Calculated properties

* EuGaSi [P-6m2]: r2SCAN meta-GGA heat of formation -0.64 eV/atom